Calculated properties

the gas-phase protolysis TaH3Cp2 + HCOOH → TaH2(HCOO)Cp2 + H2 / PBE0-D3(BJ)//ωB97X-D3(BJ) (remark: the same calculation in ωB97M-V missed its lab check on activation energies) / singlet TS enthalpy relative to isolated reactants (T = 298 K): 88.8 kJ/mol
GaN, Al replacing Ga neighboring Li replacing Ga, net spin moment: 1 μB for charge -1, 0 μB for charge -2 / HSE06 hybrid DFT (remark: such values missed their lab check) / full width at half maximum of the emission band at 0 K for electron capture at charge -1: 0.47 eV
gas-phase dissociative electron attachment e⁻ + Hf(OMe)4(NMe3) → Hf(OMe)4⁻ + NMe3 / PBE0-D3(BJ)//ωB97X-D3(BJ) (remark: not checked against measurements) / reaction threshold energy from thermochemistry at 0 K: 1.40 eV
HfO4Zr [No. 7], Ta replacing Hf, polar orthorhombic phase, Hf and Zr in alternate (001) planes, charge -2, spin 1/2, about C1 symmetry, nucleus: O with 1 Hf at 2.06 Å, 2 Zr at 2.07 to 2.51 Å and 1 Ta at 2.10 Å, 2.1 Å from the atom with the most spin / PBEsol on HSE06 geometries (remark: this charge is never the stable one) / ¹⁷O A_iso: 0.18 MHz / electron–nuclear dipolar coupling constant T for ¹⁷O (A∥ = A_iso + 2T): -4.15 MHz / oxygen-17 quadrupole coupling constant (QCC): -1.32 MHz / site spin magnetisation (Voronoi-cell integration): 0.051 electrons
the aqueous cleavage of the Si-O bond of Si(OSiH3)(OH)2-OH (a cluster model of SiO2) by H3PO4 with H3O⁺, 3 further explicit waters, etchant at 1 mol/L, its parts already together, a second alternative to the lowest path found, associative path / ωB97M-V/SMD//B3LYP-D4 (remark: this method missed its lab check) / ΔG‡ at 25 °C (maximum rise in G from the reactants or any prior minimum): 68.7 kJ/mol
monoclinic O2Zr [No. 14], C replacing O neighboring Sc replacing Zr, most favourable atomic arrangement for each defect charge / DD-r2SCAN (remark: the supercell may bias an open shell's anisotropy; not checked against measurements) / gradient of formation energy against tensile biaxial strain, (001) plane, charge +1, p-type limit (EF at VBM): -9 meV/% / dE_f/dε (uniaxial stress ∥ [100], tensile ε > 0, q = +1, EF = E_VBM): -41 meV/%
surface step Ni(CH2CHCH2)2(ads) → Ni(CH2CHCH2)(ads) + CH2CHCH2(ads) on Ni/Si-terminated NiSi(111) with a preadsorbed I coverage of 5.2 nm⁻², cell cross-section 1.16 nm^2 / harmonic transition-state theory on rev-vdW-DF2 (remark: this method missed its lab check on clean surfaces' barriers; the saddle has no imaginary mode on a rigid slab; the surface itself rearranges; may be too fast, as any rise to the separated fragments isn't counted) / log10 of the reactive sticking coefficient at 300 °C, neglecting site blocking by the layer: -1.4
β-Ga2O3 [C2/m], Li on Ga's site next to a vacancy of O, charge +2, spin 1, on the Ga site with 4 O at a mean 1.84 Å and the O site with 3 Ga at a mean 1.91 Å, about Cs symmetry, nucleus: O with 1 Li at 1.84 Å and 2 Ga at 1.89 to 2.02 Å, with the most spin, mean of 2 alike / HSE06 hybrid DFT / net p-electron spin within the atom's projector augmented-wave sphere: 0.652 electrons
amorphous indium gallium zinc oxide with an atomic ratio of In:Ga:Zn = 1:4:1, Ga atom (bonded to 4 O; 3.50 Å from the defect) at an O vacancy holding two H (charge 0; as two H on metals; the missing O was bonded to 2 Ga and 1 Zn; nearest metals Ga at 1.8 Å, Ga at 2.4 Å, Zn at 2.6 Å, Ga at 3.0 Å and Ga at 3.6 Å) / r2SCAN meta-GGA (remark: not checked against measurements; a learned potential made the glass; includes a lasting rearrangement of the glass; with the core hole its sign may differ) / initial-state contribution to the Ga 1s binding energy shift from the average over Ga atoms in the defect-free film: -0.23 eV / initial-state Ga 1s core-level binding energy shift relative to the same atom in the defect-free structure: 0.09 eV
Si, substitutional Au neighboring substitutional S, charge 0, spin 1/2, about Cs symmetry, nucleus: Si with 4 Si at 2.36 to 2.37 Å, 5.91 Å from the atom with the most spin, mean of 2 alike / PBEsol on HSE06 geometries (remark: the isotropic part lacks core polarization) / isotropic hyperfine constant a(²⁹Si): -32.0 MHz / anisotropic ²⁹Si hyperfine constant b (A∥ = a + 2b): -3.84 MHz
wurtzite AlN with Fe on 8.33% of the cation sites, stress-free, one quasi-random Al44Fe4N48 cell, single domain / r2SCAN+rVV10 / electronic (clamped-ion) part of the piezoelectric coefficient e33: -0.52 C/m² / internal-strain contribution to the piezoelectric constant e33: 1.97 C/m² / clamped-ion elastic stiffness constant c33: 462 GPa
rutile GeO2 [P42/mnm], Tc on Ge's site, net spin 2 μB at charge +1 and 3 μB at charge 0 / r2SCAN meta-GGA (remark: such values missed their lab check) / reorganisation energy λ for q = +1, starting at the q = 0 equilibrium geometry: 0.74 eV / Huang-Rhys parameter for charge state +1, from the relaxed geometry of charge state 0: 9.3 / effective phonon energy ħΩ in charge state +1, along the +1/0 configuration coordinate: 72 meV / reorganisation energy λ for q = 0, starting at the q = +1 equilibrium geometry: 0.77 eV / Huang-Rhys parameter for charge state 0, from the relaxed geometry of charge state +1: 9.7 / effective phonon energy ħΩ in charge state 0, along the +1/0 configuration coordinate: 74 meV
monoclinic HfO2, Ca replacing Hf neighboring Nb replacing Hf, charge 0, spin 1/2, about C1 symmetry, nucleus: O with 3 Hf at 2.04 to 2.19 Å, 2.79 Å from the atom with the most spin / r2SCAN on HSE06 geometries (remark: this charge is never the stable one; in a test radical the isotropic part was over 25% off the all-electron value) / ¹⁷O A_iso: -10.4 MHz / electron–nuclear dipolar coupling constant T for ¹⁷O (A∥ = A_iso + 2T): -9.17 MHz
near-interface O vacancy in a-Al2O3/β-Ga2O3(-201), 3.3 Å from interface 1 on the β-Ga2O3 side, 3-fold Ga-coordinated site / HSE06 hybrid DFT (remark: one site in one model) / total spin magnetisation in charge state +1: 1 μ_B / minimum Ga–Ga distance across the vacancy (q = +1): 3.37 angstrom / peak single-atom spin from Hirshfeld population analysis, on Ga, in the +1 charge state: 0.43 μ_B
clean Al(111) surface, surface Al atom (bonded to 9 Al, and to Ru of the adsorbate; 0.1 Å above the adsorbate-free surface's top heavy atom) beside the adsorbed product of the step RuCp2 → Ru(C5H5)* + C5H5*, adsorbed at a surface density of 0.91 × 10¹⁴ per cm² / PBEsol ΔSCF on r2SCAN+rVV10 geometries (remark: its lab check passed, but had no case like this; the product may have lower forms) / Al 2p3/2 BE (vs. EF, one-point calibration to experiment): 72.79 eV / ΔEB(Al 2p3/2) relative to the substrate line: 0.15 eV
non-crystalline In-Ga oxide of metal composition In:Ga = 1:5, O atom (bonded to 3 Ga; 3.02 Å from the defect) at an O vacancy (charge 0; the missing O was bonded to 3 Ga; nearest metals Ga at 1.5 Å, Ga at 1.8 Å, Ga at 2.4 Å, Ga at 2.9 Å and In at 3.6 Å) / LAK on r2SCAN geometries (remark: such values missed their lab check; a learned potential made the glass) / electric quadrupole coupling constant C_Q of the O-17 nucleus: 4.45 MHz
SiO2(101) (α-cristobalite, 4.9 single silanols/nm²), reaction O-Zr(NEtMe)3* + H2O + H2O → O-Zr(NEtMe)2(OH)* + HNEtMe + H2O (co-reactant's ligand exchange; following O-H* + Zr(NEtMe)4 → O-Zr(NEtMe)3* + HNEtMe; the grafted Zr is bonded to one O and one OH of the surface), slab area 1.63 nm² per cell / RPBE//r2SCAN+rVV10 (remark: r2SCAN+rVV10 missed its lab check on barriers; a barrierless path may exist; other bonds change too) / ΔE‡ relative to the adsorbed reactants: 0.75 eV / relative energy of the TS (separated reactants = 0): 0.15 eV / reverse activation energy relative to the adsorbed products: 1.48 eV / effective activation barrier E_eff (maximum height of any state above any preceding state, desorption included): 0.75 eV
bare hexagonal La2O3(0001), C atom (bonded to 3 H and C) of intact adsorbed EtSH, coverage 0.83 per nm² / r2SCAN ΔSCF on r2SCAN+rVV10 geometries (remark: its lab check passed, but had no case like this; at best metastable, as a reacted form is lower; a little less sure, as it converged slowly) / C 1s BE (vs. E_vac of the adsorbate-free surface, one-point calibration to experiment): 290.07 eV
rhodium (111) surface, bare before adsorption, with 8.0 × 10¹⁴ O atoms/cm² adsorbed, removal of one surface atom as Rh(g), 0.75 nm^2 surface supercell / RPBE//r2SCAN+rVV10 (remark: not checked against measurements; an upper bound; r2SCAN+rVV10's magnetism here may be an artefact) / E_rem, lowest value among the sites found, any ligands sourced from the surface: 5.83 eV
wurtzite ZnO [P63mc], In on Zn's site next to N on O's site, in its lowest form at each charge / r2SCAN meta-GGA (remark: not checked against measurements) / P_min (q = 0), lowest principal value of the elastic dipole tensor Pij (P > 0 for expansion): 6.8 eV / intermediate eigenvalue of the elastic dipole tensor in charge state 0 (positive for lattice expansion): 7.5 eV / largest principal value of the elastic dipole tensor in charge state 0 (positive for lattice expansion): 7.5 eV
dissociation of adsorbed Al(CH3CH(CH2)CH3)3Cl into adsorbed Al(CH3CH(CH2)CH3)3 and Cl on Al-terminated Ni2Al3(10-11) / optB88-vdW//rev-vdW-DF2 (remark: this method puts whole depositions too far uphill) / energy change of the surface reaction, each species adsorbed on its own: -0.10 eV
NiSi2 [No. 225], Cd replacing Ni / PBEsol on r2SCAN geometries (remark: not checked against measurements) / solution energy of Cd relative to bulk Cd and bulk Ni: 4.91 eV
c-BN:Mg (F-43m) with Mg_B on 1.56% of B sites, 1.3×10²¹ cm⁻³, periodic dopants in charge state q = 0, undoped lattice parameters from r2SCAN, w/o SOC / LAK on r2SCAN geometries (remark: not checked against measurements; its carriers are neither clearly free nor bound; the valence band edge is ill-defined) / calculated ⟨E⟩ − Ev of the minority-spin impurity band in the bandgap: 0.18 eV / calculated offset from the valence band maximum to the lower edge of the minority-spin in-gap dopant band: 0.10 eV / calculated in-gap IB maximum, E_max − Ev (minority spin): 0.29 eV / minority-spin in-gap impurity band filling: 51 % / degree of localisation on Mg of the minority-spin impurity band in the gap: 4 % / degree of localisation of the minority-spin in-gap impurity band on the atoms neighbouring Mg: 39 %
CoCp2 adsorbed on 4H-SiC(0001), with one H on each top Si atom, not dissociated, surface concentration 1.02E14 cm-2 / r2SCAN+rVV10 (remark: the gap nearly closes, so it's sensitive to the cell and method) / nearest nonbonded approach of adsorbate C to surface H: 2.75 angstrom / largest-magnitude change in Co-C bond length on adsorption (signed): -0.066 angstrom / largest change in C-C bond length on adsorption: 0.035 angstrom
CHCHC adsorbed on Ru(0001) precovered with 9.8 O per nm², 1.02 nm² cell / rev-vdW-DF2 (remark: this method missed its lab check on clean surfaces) / formation energy ΔEf with respect to gaseous CH4 and H2: 3.84 eV / ΔE_ads relative to the clean surface (positive = weaker adsorption): 1.28 eV
bare Au(111) surface, ordered monolayer of the carboxylic acid C7H6O2 (R-COOH → RCOO* + ½ H2, R = phenyl), 4.58 × 10¹⁴ molecules/cm², 2 per cell / optB88-vdW on rev-vdW-DF2 geometries (remark: not checked against measurements; noisy by about 0.05 eV; without the herringbone reconstruction) / work function Φ of the uncoated substrate: 5.50 eV
zinc-blende ZnS(110), with one H2S for each top Zn, a third of them split into SH and H, reaction S-H* + Ti(NMe2)4 → S-Ti(NMe2)3* + HNMe2 (first ligand exchange), periodic surface cell, 1.22 nm² / r2SCAN+rVV10 (remark: the reference surface relaxed to a lower form) / bond distance of the new Ti-S bond in the product state: 2.45 angstrom
wurtzite AlN [P63mc], Zr on Al's site, charge 0, spin 1/2, about Cs symmetry, nucleus: Al with 4 N at 1.85 to 1.90 Å, 3.25 Å from the atom with the most spin, mean of 2 alike / DD-PBE0 on HSE06 geometries (remark: the isotropic part lacks core polarization) / ²⁷Al Fermi contact coupling A_iso: 5.35 MHz / b(²⁷Al) = (A∥ − A_iso)/2: 0.73 MHz
interstitial O near the interface of SiO2 on the polar faces of 4H-SiC, 2.2 Å into the 4H-SiC from interface 2, the C face, (000-1), of 4H-SiC against SiO2, bonded to 3 Si at charge +2, bonded to 1 C + 2 Si at charge -2 / HSE06 hybrid DFT (remark: one site in one model; involves a charge that breaks a bond of the interface's own; this method missed its lab check) / thermodynamic transition level ε(0/-2) relative to the 4H-SiC valence band maximum: 2.97 eV / E_CBM − ε(0/-2) in 4H-SiC: 0.16 eV / (0/-2) charge transition level above the a-SiO2 VBM: 5.35 eV / (0/-2) charge transition level below the CBM of amorphous SiO2: 2.12 eV
shorted FeCAP made of (111)-oriented Pca21 HfO2 and Ru(0001) electrodes, 6 cation planes thick, hcp Ru strained to fit the film, abrupt single-domain model, polarization counted from cubic fluorite, with 1/2 N added for each outermost cation at its top interface, polarized away from the top interface / LDA on r2SCAN+rVV10 geometries (remark: the same calculation in HSE06 missed its lab check) / conduction-band offset from the electrode Fermi level (P away from the interface): 2.08 eV / n-type Schottky barrier with polarisation pointing towards the interface: 1.92 eV / hole barrier Φh at the interface with negative bound polarization charge: 2.19 eV / hole SBH at the interface on the head side of the polarization vector: 2.35 eV
non-crystalline In-Ga oxide of metal composition In:Ga = 3:1, In atom (bonded to 6 O; 3.77 Å from the defect) at an O vacancy with one H 2.3 Å away (charge -1; as H on metal; the missing O was bonded to 3 In; the metals nearest to the vacant site are In at 1.3 Å, In at 2.0 Å, In at 2.5 Å, In at 3.7 Å and In at 3.8 Å) / r2SCAN meta-GGA (remark: not checked against measurements; a learned potential made the glass; the structure isn't a minimum in HSE06; it may ionize in a larger cell; metals trap two of the electrons, and in HSE06 such forms are almost never as stable as charge +1; without the cell's charged background, about 0.2 eV higher per unit of positive charge; with the core hole its sign may differ) / initial-state contribution to the In 1s binding energy shift from the average over In atoms in the defect-free film: 0.04 eV / initial-state In 1s core-level binding energy shift relative to the same atom in the defect-free structure: 0.17 eV
the reaction SiH4* → SiH3* + H* on Si-terminated tetragonal WSi2(112) precovered with 16.9 F per nm², 1.24 nm² cell / optB88-vdW//rev-vdW-DF2 (remark: not checked against measurements; the surface itself rearranges; the layer rearranges into a lower form than its reference; the layer rearranges into a higher form than its reference, and a lower one may exist; the layer has a lower arrangement that the search missed; may include a further rebuilding of the surface) / energy change of the surface reaction, each species adsorbed on its own: 0.30 eV